First-principles data

Within RPBE//rev-vdW-DF2, NH3 overlayer on TiN(100) with both N and Ti exposed (surface cell area 1.07 nm²) (remark: not checked against measurements) is found to have a coverage-averaged adsorption energy at 0.9/nm², per adsorbate, negative when stable of -0.37 eV, a coverage-averaged adsorption energy at 3.7/nm², per adsorbate, negative when stable of -0.30 eV, a coverage-averaged adsorption energy at 5.6/nm², per adsorbate, negative when stable of -0.24 eV, a coverage-averaged adsorption energy at 7.5/nm², per adsorbate, negative when stable of -0.13 eV and a coverage-averaged adsorption energy at 11.2/nm², per adsorbate, negative when stable of 0.12 eV. Within RPBE//rev-vdW-DF2, CsCl-type RuSi(110) slab with Ru/Si termination and a CH3 adsorbate layer (surface cell area 0.97 nm²) (remark: not checked against measurements) is found to have a coverage-averaged adsorption energy at 10.3/nm², per adsorbate, negative when stable of -0.87 eV. Within optB88-vdW//rev-vdW-DF2, an adlayer of cymene on Ru(0001) (1.59 nm² cell, cymene: p-cymene) (remark: not checked against measurements; a forced packing, past saturation) is found to have a coverage-averaged adsorption energy at 2.5/nm², per adsorbate, negative when stable of -1.23 eV. Within rev-vdW-DF2, PF3/Rh(111) (surface cell area 1.01 nm²) is found to have a coverage-averaged adsorption energy at 1.0/nm², per adsorbate, negative when stable of -1.81 eV, a coverage-averaged adsorption energy at 2.0/nm², per adsorbate, negative when stable of -1.83 eV, a coverage-averaged adsorption energy at 3.0/nm², per adsorbate, negative when stable of -1.85 eV, a coverage-averaged adsorption energy at 4.0/nm², per adsorbate, negative when stable of -1.86 eV, a coverage-averaged adsorption energy at 5.0/nm², per adsorbate, negative when stable of -1.67 eV and a coverage-averaged adsorption energy at 6.0/nm², per adsorbate, negative when stable of -1.44 eV. CO on Ni-terminated delta-Ni2Si(100), cell setting b < a < c (surface cell area 1.05 nm²) was studied in r2SCAN+rVV10//rev-vdW-DF2 (remark: not checked against measurements; at best metastable in rev-vdW-DF2; a forced packing, past saturation), where its coverage-averaged adsorption energy at 15.3/nm², per adsorbate, negative when stable equals -0.74 eV. NO overlayer on NiAl(110) with both Al and Ni exposed (surface cell area 0.94 nm²) was studied in rev-vdW-DF2 (remark: not checked against measurements), where its coverage-averaged adsorption energy at 17.0/nm², per adsorbate, negative when stable equals -1.19 eV. Within r2SCAN+rVV10//rev-vdW-DF2, the C6H6 adlayer on the Si-terminated (10-11) surface of hexagonal MoSi2 (surface cell area 1.07 nm²) (remark: not checked against measurements; a forced packing, past saturation) is found to have a coverage-averaged adsorption energy at 2.8/nm², per adsorbate, negative when stable of 0.20 eV. Within r2SCAN+rVV10//rev-vdW-DF2, C2H4 adlayer on Si-terminated RhSi(011), MnP structure type, axes chosen so that b < a < c (surface cell area 1.58 nm²) (remark: not checked against measurements; lies above a mixture of thinner and denser layers in rev-vdW-DF2) is found to have a coverage-averaged adsorption energy at 1.9/nm², per adsorbate, negative when stable of -1.15 eV, a coverage-averaged adsorption energy at 2.5/nm², per adsorbate, negative when stable of -1.09 eV and a coverage-averaged adsorption energy at 3.8/nm², per adsorbate, negative when stable of -1.09 eV. Within RPBE//rev-vdW-DF2, a layer of adsorbed C6H6 on aluminum-terminated Al3Ti (110) (surface cell area 1.4 nm²) (remark: not checked against measurements; the surface itself rearranges; at best metastable in rev-vdW-DF2; a forced packing, past saturation) is found to have a coverage-averaged adsorption energy at 4.3/nm², per adsorbate, negative when stable of 2.42 eV. Within rev-vdW-DF2, PF3/Ir(111) (surface cell area 1.03 nm²) (remark: at best metastable in rev-vdW-DF2; a forced packing, past saturation) is found to have a coverage-averaged adsorption energy at 7.8/nm², per adsorbate, negative when stable of -0.17 eV. Within rev-vdW-DF2, an adlayer of NH3 on Mo(110) (1.12 nm² cell) is found to have a coverage-averaged adsorption energy at 0.9/nm², per adsorbate, negative when stable of -1.12 eV, a coverage-averaged adsorption energy at 3.6/nm², per adsorbate, negative when stable of -0.98 eV, a coverage-averaged adsorption energy at 5.3/nm², per adsorbate, negative when stable of -0.83 eV and a coverage-averaged adsorption energy at 7.1/nm², per adsorbate, negative when stable of -0.71 eV. a layer of adsorbed NH3 on aluminum-terminated RuAl (100) (surface cell area 1.07 nm²) was studied in rev-vdW-DF2 (remark: not checked against measurements), where its coverage-averaged adsorption energy at 0.9/nm², per adsorbate, negative when stable equals -0.91 eV and its coverage-averaged adsorption energy at 3.7/nm², per adsorbate, negative when stable equals -0.82 eV. Si-terminated TiSi(210) (unit cell with b < c < a) with an adsorbed layer of CO (surface cell area 0.97 nm²) was studied in rev-vdW-DF2 (remark: not checked against measurements; at best metastable in rev-vdW-DF2; a forced packing, past saturation), where its coverage-averaged adsorption energy at 16.4/nm², per adsorbate, negative when stable equals -0.51 eV. Within r2SCAN+rVV10//rev-vdW-DF2, AlCl/Co(0001) (surface cell area 0.85 nm²) (remark: not checked against measurements; a forced packing, past saturation; its magnetic state may differ from rev-vdW-DF2's; the program warned about an electronic state) is found to have a coverage-averaged adsorption energy at 11.8/nm², per adsorbate, negative when stable of -2.58 eV. AlCl/W(110) (surface cell area 1.14 nm²) was studied in optB88-vdW//rev-vdW-DF2 (remark: not checked against measurements; a forced packing, past saturation), where its coverage-averaged adsorption energy at 13.2/nm², per adsorbate, negative when stable equals -2.16 eV. a NO adsorbate layer on Si-terminated IrSi(011), indexed with b < a < c (surface cell area 1.57 nm²) was studied in RPBE//rev-vdW-DF2 (remark: not checked against measurements; the surface itself rearranges), where its coverage-averaged adsorption energy at 6.4/nm², per adsorbate, negative when stable equals -0.95 eV and its coverage-averaged adsorption energy at 7.6/nm², per adsorbate, negative when stable equals -0.88 eV. the C6H6 adlayer on the Mo/N-terminated β-Mo2N(001) surface (surface cell area 1.62 nm²) was studied in r2SCAN+rVV10//rev-vdW-DF2 (remark: not checked against measurements), where its coverage-averaged adsorption energy at 0.6/nm², per adsorbate, negative when stable equals -2.88 eV, its coverage-averaged adsorption energy at 1.2/nm², per adsorbate, negative when stable equals -2.89 eV, its coverage-averaged adsorption energy at 1.9/nm², per adsorbate, negative when stable equals -2.90 eV and its coverage-averaged adsorption energy at 2.5/nm², per adsorbate, negative when stable equals -2.44 eV. a layer of adsorbed CH3 on silicon-terminated CoSi2 (111) (surface cell area 1.12 nm²) was studied in rev-vdW-DF2 (remark: not checked against measurements; the surface itself rearranges; lies above a mixture of thinner and denser layers in rev-vdW-DF2; the thin slab's top layer has slid), where its coverage-averaged adsorption energy at 5.4/nm², per adsorbate, negative when stable equals -2.42 eV. an adlayer of NH3 on the Si-terminated (111) surface of C54 TiSi2 (surface cell area 1.36 nm²) was studied in r2SCAN+rVV10//rev-vdW-DF2 (remark: not checked against measurements; the surface itself rearranges; at best metastable in rev-vdW-DF2; a forced packing, past saturation), where its coverage-averaged adsorption energy at 5.1/nm², per adsorbate, negative when stable equals -0.28 eV. Within optB88-vdW//rev-vdW-DF2, an adlayer of NH3 on Al/Sc-terminated Al3Sc(111) (1.16 nm² cell) (remark: not checked against measurements; at best metastable in rev-vdW-DF2; a forced packing, past saturation) is found to have a coverage-averaged adsorption energy at 6.0/nm², per adsorbate, negative when stable of -0.49 eV. Within r2SCAN+rVV10//rev-vdW-DF2, N(CH3)3 overlayer on RhAl(110) with both Al and Rh exposed (surface cell area 1.01 nm²) (remark: not checked against measurements) is found to have a coverage-averaged adsorption energy at 1.0/nm², per adsorbate, negative when stable of -1.13 eV, a coverage-averaged adsorption energy at 2.0/nm², per adsorbate, negative when stable of -1.02 eV and a coverage-averaged adsorption energy at 3.0/nm², per adsorbate, negative when stable of -0.78 eV. Within rev-vdW-DF2, Al-terminated γ-TiAl(110) bearing a CH3 adlayer (surface cell area 1.37 nm²) (remark: not checked against measurements; the surface itself rearranges; at best metastable in rev-vdW-DF2; may be far too high, as forms that rebuild the surface were set aside) is found to have a coverage-averaged adsorption energy at 12.4/nm², per adsorbate, negative when stable of -1.72 eV. NH3 overlayer on CoSi(100) with both Co and Si exposed (surface cell area 1.17 nm²) was studied in RPBE//rev-vdW-DF2 (remark: not checked against measurements), where its coverage-averaged adsorption energy at 0.9/nm², per adsorbate, negative when stable equals -0.78 eV, its coverage-averaged adsorption energy at 3.4/nm², per adsorbate, negative when stable equals -0.58 eV and its coverage-averaged adsorption energy at 5.1/nm², per adsorbate, negative when stable equals -0.45 eV. an adlayer of cod on Al-terminated θ-CuAl2(001) (1.83 nm² cell, cod: 1,5-cyclooctadiene) was studied in optB88-vdW//rev-vdW-DF2 (remark: not checked against measurements; the surface itself rearranges; a forced packing, past saturation), where its coverage-averaged adsorption energy at 3.8/nm², per adsorbate, negative when stable equals -0.85 eV. NH3/Cu(111) (surface cell area 0.9 nm²) was studied in rev-vdW-DF2, where its coverage-averaged adsorption energy at 1.1/nm², per adsorbate, negative when stable equals -0.67 eV, its coverage-averaged adsorption energy at 2.2/nm², per adsorbate, negative when stable equals -0.59 eV, its coverage-averaged adsorption energy at 3.3/nm², per adsorbate, negative when stable equals -0.52 eV, its coverage-averaged adsorption energy at 4.4/nm², per adsorbate, negative when stable equals -0.47 eV and its coverage-averaged adsorption energy at 6.7/nm², per adsorbate, negative when stable equals -0.30 eV. Si-terminated HfSi(210) (unit cell with b < c < a) with an adsorbed layer of CH3 (surface cell area 1.07 nm²) was studied in r2SCAN+rVV10//rev-vdW-DF2 (remark: not checked against measurements), where its coverage-averaged adsorption energy at 0.9/nm², per adsorbate, negative when stable equals -1.85 eV, its coverage-averaged adsorption energy at 1.9/nm², per adsorbate, negative when stable equals -1.78 eV, its coverage-averaged adsorption energy at 3.7/nm², per adsorbate, negative when stable equals -1.81 eV, its coverage-averaged adsorption energy at 5.6/nm², per adsorbate, negative when stable equals -1.82 eV, its coverage-averaged adsorption energy at 7.5/nm², per adsorbate, negative when stable equals -1.76 eV and its coverage-averaged adsorption energy at 9.4/nm², per adsorbate, negative when stable equals -1.61 eV. Within r2SCAN+rVV10//rev-vdW-DF2, Zn/Ni(111) adlayer system with atomic Zn (surface cell area 0.85 nm²) (remark: not checked against measurements; lies above a mixture of thinner and denser layers in rev-vdW-DF2) is found to have a coverage-averaged adsorption energy at 4.7/nm², per adsorbate, negative when stable of -2.02 eV, a coverage-averaged adsorption energy at 7.1/nm², per adsorbate, negative when stable of -2.10 eV and a coverage-averaged adsorption energy at 9.4/nm², per adsorbate, negative when stable of -2.09 eV.